r²SCANh predicts that Ga3AlBP5 (R3m, No. 160) (under uniaxial strain of -1.5% in the [11-20] direction) has a theoretical direct gap Eg,dir of 1.535 eV, a ΔE vs. the undeformed cell of 2.046 meV/atom and a σ (uniaxial, tension positive) of -2.375 GPa.